Simulation summary

1. Mg3BAsO3 [P6_3/mmc, No. 194]: r2SCAN directionally averaged hole effective mass (harmonic mean) 0.284 m₀
2. Ni2Cu2Al [I4/mmm, No. 139], +2% biaxial (001) strain at constant perpendicular cell length: r2SCAN+rVV10 density of states N(E) averaged over approximately EF ± 0.2 eV 0.439 states/eV per atom, strain energy per atom 10.25 meV/atom, average of the two in-plane principal stresses (tension taken as positive) 6.974 GPa
3. PdZnF4 [I-4, No. 82]: PBEsol atomic volume 15 Å³/atom
4. BeZn2Se2Te [P3m1]: rMS-RPBEl E_f -0.6 eV/atom
5. ScGaCO [R-3m, No. 166]: MS0 (remark: doubtful: it includes the strain energy of another functional's geometry) E_f -1.5 eV/atom
6. CaAuZn2Si [I4mm, No. 107], -1.2% uniaxial strain parallel to [100]: r2SCAN density of states N(E) averaged over approximately EF ± 0.2 eV 0.292 states/eV per atom, strain energy per atom 1.125 meV/atom, uniaxial stress (tension positive) -1.506 GPa
7. K2CaH3F [Immm, No. 71], +1% biaxial (001) strain at constant perpendicular cell length: HSE06 computed E_gap 4.4 eV
8. NbPtAl2 [P4/mmm], -1.5% uniaxial strain along [001]: SevenNet-l3i5 (machine-learned potential) (remark: without LO-TO splitting) highest phonon wavenumber at q = 0 (without LO–TO splitting) 366 cm-1
9. LiNbO3-type zinc metagermanate [R3c, No. 161]: GW (G0W0@r2SCAN) computed E_gap 4.1 eV
10. RbLaSnBr6 [P312, No. 149], under biaxial strain of -1% in the (11-20) plane: r2SCAN computed minimum direct band gap 3.435 eV
11. SbN2F5 [Immm, No. 71]: r2SCAN+D3(BJ) (remark: doubtful) directionally averaged hole effective mass (harmonic mean) 5.380 m₀
12. CaO4Br2 [Ccce], on the lattice of SrO4Br2: HSE06+D3 average nearest-neighbour interatomic distance 1.838 Å, average nearest-neighbor distance at the 8-coordinate Ca site 2.561 Å
13. ordered BiInS0.5Te2.5 [R3m, No. 160]: optB88-vdW (remark: doubtful: the gap is so narrow that the bands may be crossed or inverted) computed E_gap 0.1 eV
14. BaP2 [I41/amd]: HSE06 atomic volume 25 Å³/atom
15. RbK2ReO4 [I-4, No. 82]: HISS computed minimum direct band gap 4.203 eV
16. Hf4Ru [I4/m, No. 87]: PET-MAD-S 1.6 (machine-learned potential) G_Hill 44.00 GPa, aggregate Young's modulus Y (VRH) 116.4 GPa, elastic modulus C11 169.7 GPa, elastic modulus C12 69.83 GPa, elastic modulus C13 78.79 GPa, elastic modulus C33 194.4 GPa
17. ordered InSe2.5S0.5 [P1, No. 1], +1% uniaxial strain parallel to [001]: rVV10 atomic volume 29 Å³/atom
18. Ni2Li [P-3m1, No. 164]: PBEsol+DMFT largest persistent d-electron local moment in the paramagnet 0.288 μB, largest instantaneous d-shell magnetic moment 1.007 μB, ratio of the quasiparticle effective mass to the band mass 2.315
19. ordered W0.5Mo0.5S1.75Se0.25 [P3m1, No. 156]: GFN1-xTB (tight binding) (remark: doubtful: it relaxed to a cell whose proportions differ from the given one's by over 8%) elastic modulus C13 13.02 GPa, elastic modulus C33 83.35 GPa, elastic modulus C44 9.61 GPa, νH 0.274
20. HfCdGa2 [P4/mmm, No. 123]: HSE06 atomic volume 18 Å³/atom
21. HfZrSe3Te [P3m1], -2.25% uniaxial strain along [1-100], other dimensions held: HSE06+D3(BJ) wavenumber of the lowest-lying optical phonon at the Brillouin zone centre (negative if imaginary) 30.59 cm-1
22. CsCl-type FeV, under biaxial strain of -2% in the (001) plane: PBEsol wavenumber of the lowest-lying optical phonon at the Brillouin zone centre (negative if imaginary) 209.9 cm-1
23. RuNiSn4 [R-3m, No. 166]: r2SCAN wavenumber of the lowest-lying optical phonon at the Brillouin zone centre (negative if imaginary) 70.64 cm-1
24. CaIn2Ge2 [C2/m, No. 12]: PBEsol lattice parameter a 7.653 Å, unit-cell edge length b 4.442 Å, c 7.179 Å, D_calc 5.646 g/cc, average nearest-neighbour interatomic distance 2.779 Å, avg. distance from Ge to its 7 NNs 2.891 Å
25. CdCoSnSe4 [I-4]: HSE06 (remark: not the ground state) me* 0.16 m₀
26. Sc2O2S [P-3m1], -1.5% uniaxial strain along [0001]: PET-OMat-S+D3(BJ) (machine-learned potential) strain energy per atom 1.696 meV/atom, uniaxial stress (tension positive) -2.682 GPa
27. NaMgBi [R-3m]: PBEsol wavenumber of the lowest-lying optical phonon at the Brillouin zone centre (negative if imaginary) 38.17 cm-1, mean κ_lat (T = 300 K) 3.112 W/(m·K), 300 K lattice thermal conductivity (LTC) transverse to the c axis 3.491 W/(m·K), lattice thermal conductivity in the c direction at 300 K 2.355 W/(m·K), orientation-averaged phonon thermal conductivity at 300 K for isotopically pure material 3.123 W/(m·K)
28. spinel magnesium orthosilicate, under biaxial strain of +2% in the (110) plane: r2SCAN strain energy per atom 9.348 meV/atom, average of the two in-plane principal stresses (tension taken as positive) 7.783 GPa
29. TlCu3SeS [C2/m, No. 12]: HISS directionally averaged hole effective mass (harmonic mean) 0.586 m₀
30. ordered Ga0.4Al0.6N [R3m, No. 160], at p = 4 GPa: PBEsol atomic volume 11 Å³/atom
31. NiCo2GeSi2 [P4mm], on the lattice of RuCo2GeSi2: r2SCAN density of states N(E) averaged over approximately EF ± 0.2 eV 0.314 states/eV per atom, spin polarisation in the vicinity of the Fermi level 7.83 %, maximum local spin moment 0.966 μB
32. BeCdSn2Bi4 [I-4, No. 82]: SG4 computed E_gap 0.0 eV